crystal	symmetry	theory	permittivity at 633 nm (ε1)	permittivity at 633 nm (ε2)
Pt₃SbSn₂	Cmcm, No. 63	r2SCAN	-7.6	16
AcGa₂PdPt₂	P-3m1, No. 164	r2SCAN	-4.5	15
Ba₂GePt	P2₁/m, No. 11	r2SCAN	4.3	10
AlLaPt₂Sc	I-4m2, No. 119	r2SCAN	-2.5	14